DFT results

1. CH3CHCH2 adsorbed on Rh(111): rev-vdW-DF2 ΔZPE_ads 0.02 eV, net charge of the adsorbed species by Bader analysis -0.01 e, work function shift on adsorption at 1 adsorbate per 1.01 nm² -0.70 eV, highest harmonic vibrational frequency of the adsorbate 3044 1/cm
2. In-Zn-O in the amorphous phase (In:Zn at. ratio 1:2), O atom (neighbours Zn at 1.91 Å (which has 3 O), Zn at 1.99 Å (4 O), Zn at 2.14 Å (5 O), In at 2.24 Å (4 O); 3.3 Å from the defect) at an O vacancy holding one H (charge 0; as H on metal; the missing O was bonded to 1 In and 2 Zn; nearest metals Zn at 1.8 Å, Zn at 2.0 Å, In at 2.1 Å, In at 3.2 Å and Zn at 3.3 Å): DFT (r2SCAN) (remark: not checked against measurements; a learned potential made the glass; it may ionize in a larger cell; this form is never the stable one in HSE06) isotropic hyperfine interaction constant of the ¹⁷O nucleus -94.0 MHz, principal value of A(¹⁷O) with the smallest magnitude -87.0 MHz, intermediate-magnitude ¹⁷O A-tensor principal component -87.0 MHz, ¹⁷O HFC tensor principal value of greatest magnitude -108 MHz
3. Ni(acac)2 adsorbed on Al/Ni-terminated NiAl(110) precovered with 2.4 CH3 per nm², 1.64 nm² cell, acac: acetylacetonate: rev-vdW-DF2 (remark: this method missed its lab check on clean surfaces) ΔE_ads (negative for stable adsorption) -1.79 eV, change in adsorption energy relative to the clean surface (positive = weaker binding) -0.02 eV
4. Mo(100) surface carrying 2.5 adsorbed chlorine atoms per nm², with no termination before adsorption, reaction HCl(g) → Cl(surface) + 1/2 H2(g), 0.79 nm² surface cell: r2SCAN+rVV10 (remark: this method missed its lab check; r2SCAN+rVV10's magnetism here may be an artefact) coverage-averaged reaction energy, 0 → this coverage -2.52 eV
5. Ir (iridium) (space group Fm-3m), C at a vacancy trap site, 5 Ir in the C coordination shell, counting the energy to form the vacancy, C chemical potential set by diamond: DFT (r2SCAN) (remark: not checked against measurements) solution energy without ZPE correction 3.27 eV
6. Si (silicon), hydrogen–silver complex (H_{i}–Ag_{Si}), charge -1, spin 1/2, about Cs symmetry, nucleus: Si with 4 Si at 2.36 to 2.37 Å, 2.36 Å from the atom with the most spin, mean of 2 alike: PBEsol on HSE06 geometries (remark: not fully relaxed) N↑ − N↓ in the atom's Voronoi cell 0.039 electrons
7. gas-phase reaction SnCl3(NEtMe) → SnCl3 + NEtMe: ωB97M(2)//PBE0-D3(BJ) (remark: not checked against measurements) bond dissociation enthalpy at 298 K 258.1 kJ/mol
8. substitutional As atom in the top layer of W(100): BEEF-vdW on rescaled rev-vdW-DF2 geometries (remark: the same calculation in rev-vdW-DF2 missed its lab check on pure metals; metastable, as the impurity lies lower away from the site) substitution energy of As for W (As referenced to gas-phase AsH3 minus 3/2 H2, W to solid W) -2.50 eV, segregation energy relative to the equivalent site 4.6 Å below the surface (negative if this site is favored) -4.00 eV